RbSb [#19] | r2SCAN+rVV10 | CBM effective mass 0.46 mₑ
Ca$_2$ZnP$_2$ [#14] | r2SCAN meta-GGA | CBM effective mass 0.93 mₑ